First-principles data

crystal	case	theory	remark	result
Ru(101̄5) bearing a Cp adlayer	slab area 1.35 × 10⁻¹⁴ cm² per cell	r2SCAN+rVV10//rev-vdW-DF2	not checked against measurements; a forced packing, past saturation	mean formation energy per adsorbate (5.2 per nm², against CH4(g) and H2(g)) 5.56 eV
adlayer of MeCp on Si-terminated ZrSi2(021) (axes c < a < b)	slab area 0.92 × 10⁻¹⁴ cm² per cell	rev-vdW-DF2	not checked against measurements	mean formation energy per adsorbate (1.1 per nm², against CH4(g) and H2(g)) 5.39 eV; mean formation energy per adsorbate (2.2 per nm², against CH4(g) and H2(g)) 5.58 eV; mean formation energy per adsorbate (3.3 per nm², against CH4(g) and H2(g)) 5.86 eV; mean formation energy per adsorbate (4.4 per nm², against CH4(g) and H2(g)) 6.10 eV; mean formation energy per adsorbate (5.5 per nm², against CH4(g) and H2(g)) 6.51 eV
CHC/Mo₃Si(110) adlayer system with Si termination	slab area 1.35 × 10⁻¹⁴ cm² per cell	rev-vdW-DF2	not checked against measurements	mean formation energy per adsorbate (0.7 per nm², against CH4(g) and H2(g)) 2.81 eV; mean formation energy per adsorbate (3.0 per nm², against CH4(g) and H2(g)) 2.83 eV; mean formation energy per adsorbate (4.4 per nm², against CH4(g) and H2(g)) 2.84 eV; mean formation energy per adsorbate (5.9 per nm², against CH4(g) and H2(g)) 2.86 eV
layer of C adatoms on the (0001) surface of Ti₅Si₃ with mixed Si-Ti termination	slab area 1.44 × 10⁻¹⁴ cm² per cell	rev-vdW-DF2	not checked against measurements; the program warned about an electronic state	mean formation energy per adsorbate (0.7 per nm², against CH4(g) and H2(g)) -1.43 eV
an adlayer of atomic P on Cu(111)	0.9 nm² cell	rev-vdW-DF2	-	mean formation energy per adsorbate (15.5 per nm², against PH3(g) and H2(g)) -0.50 eV
adlayer of atomic Al on Al-terminated γ-TiAl(110)	slab area 1.37 × 10⁻¹⁴ cm² per cell	optB88-vdW//rev-vdW-DF2	not checked against measurements; lies above a mixture of thinner and denser layers in rev-vdW-DF2	mean formation energy per adsorbate (2.2 per nm², against Al(s)) -0.08 eV; mean formation energy per adsorbate (4.4 per nm², against Al(s)) -0.10 eV; mean formation energy per adsorbate (6.6 per nm², against Al(s)) -0.12 eV; mean formation energy per adsorbate (13.1 per nm², against Al(s)) -0.12 eV; mean formation energy per adsorbate (15.3 per nm², against Al(s)) -0.12 eV
Mo(110) bearing an acac adlayer	1.12 nm² cell, acac: acetylacetonate	rev-vdW-DF2	not checked against measurements	mean formation energy per adsorbate (0.9 per nm², against CH4(g), H2O(g) and H2(g)) 2.21 eV; mean formation energy per adsorbate (1.8 per nm², against CH4(g), H2O(g) and H2(g)) 2.08 eV; mean formation energy per adsorbate (2.7 per nm², against CH4(g), H2O(g) and H2(g)) 2.43 eV; mean formation energy per adsorbate (3.6 per nm², against CH4(g), H2O(g) and H2(g)) 2.88 eV
(CH₃)₃CN/TaSi₂(101̄2) adlayer system with Si termination	slab area 2.04 × 10⁻¹⁴ cm² per cell	RPBE//rev-vdW-DF2	not checked against measurements; the surface itself rearranges; a forced packing, past saturation	mean formation energy per adsorbate (4.4 per nm², against CH4(g), NH3(g) and H2(g)) 4.91 eV
an adlayer of SiF on Ir(211)	1.09 nm² cell	r2SCAN+rVV10//rev-vdW-DF2	-	mean formation energy per adsorbate (11.0 per nm², against HF(g), SiH4(g) and H2(g)) -3.31 eV
SiF adsorbed on Rh(211)	slab area 1.07 × 10⁻¹⁴ cm² per cell	RPBE//rev-vdW-DF2	-	mean formation energy per adsorbate (0.9 per nm², against HF(g), SiH4(g) and H2(g)) -3.28 eV; mean formation energy per adsorbate (3.7 per nm², against HF(g), SiH4(g) and H2(g)) -3.11 eV; mean formation energy per adsorbate (5.6 per nm², against HF(g), SiH4(g) and H2(g)) -2.87 eV; mean formation energy per adsorbate (7.5 per nm², against HF(g), SiH4(g) and H2(g)) -2.76 eV; mean formation energy per adsorbate (9.4 per nm², against HF(g), SiH4(g) and H2(g)) -2.60 eV; mean formation energy per adsorbate (11.2 per nm², against HF(g), SiH4(g) and H2(g)) -2.42 eV
NH/CoSi₂(111) adlayer system with Si termination	slab area 1.12 × 10⁻¹⁴ cm² per cell	optB88-vdW//rev-vdW-DF2	not checked against measurements; the surface itself rearranges	mean formation energy per adsorbate (3.6 per nm², against NH3(g) and H2(g)) -0.17 eV; mean formation energy per adsorbate (9.9 per nm², against NH3(g) and H2(g)) -0.11 eV; mean formation energy per adsorbate (10.8 per nm², against NH3(g) and H2(g)) -0.09 eV; mean formation energy per adsorbate (11.7 per nm², against NH3(g) and H2(g)) -0.06 eV; mean formation energy per adsorbate (15.2 per nm², against NH3(g) and H2(g)) 0.01 eV
CH₃CH(CH₂)CH₃/Al₃Ta(110) adlayer system with Al termination	slab area 1.4 × 10⁻¹⁴ cm² per cell	rev-vdW-DF2	not checked against measurements	mean formation energy per adsorbate (0.7 per nm², against CH4(g) and H2(g)) 2.12 eV; mean formation energy per adsorbate (1.4 per nm², against CH4(g) and H2(g)) 2.05 eV; mean formation energy per adsorbate (2.2 per nm², against CH4(g) and H2(g)) 2.09 eV; mean formation energy per adsorbate (2.9 per nm², against CH4(g) and H2(g)) 2.08 eV; mean formation energy per adsorbate (3.6 per nm², against CH4(g) and H2(g)) 2.10 eV; mean formation energy per adsorbate (4.3 per nm², against CH4(g) and H2(g)) 2.17 eV
Si-terminated IrSi(011) surface with adsorbed H atoms (lattice axes b < a < c)	slab area 1.57 × 10⁻¹⁴ cm² per cell	optB88-vdW//rev-vdW-DF2	not checked against measurements	mean formation energy per adsorbate (0.6 per nm², against H2(g)) -0.29 eV; mean formation energy per adsorbate (7.6 per nm², against H2(g)) -0.44 eV; mean formation energy per adsorbate (10.2 per nm², against H2(g)) -0.46 eV; mean formation energy per adsorbate (12.7 per nm², against H2(g)) -0.40 eV; mean formation energy per adsorbate (17.8 per nm², against H2(g)) -0.26 eV
Co-covered CoAl(110) surface with Al/Co termination (atomic Co adlayer)	slab area 0.91 × 10⁻¹⁴ cm² per cell	optB88-vdW//rev-vdW-DF2	not checked against measurements	mean formation energy per adsorbate (17.6 per nm², against Co(s)) 0.27 eV
CH/NbSi₂(101̄2) adlayer system with Si termination	slab area 1.53 × 10⁻¹⁴ cm² per cell	rev-vdW-DF2	not checked against measurements	mean formation energy per adsorbate (0.7 per nm², against CH4(g) and H2(g)) 0.73 eV; mean formation energy per adsorbate (2.0 per nm², against CH4(g) and H2(g)) 0.76 eV; mean formation energy per adsorbate (3.9 per nm², against CH4(g) and H2(g)) 0.95 eV; mean formation energy per adsorbate (5.9 per nm², against CH4(g) and H2(g)) 1.05 eV
an adlayer of atomic C on Al-terminated NiAl(100)	1.0 nm² cell	optB88-vdW//rev-vdW-DF2	not checked against measurements; the surface itself rearranges	mean formation energy per adsorbate (9.0 per nm², against CH4(g) and H2(g)) 1.59 eV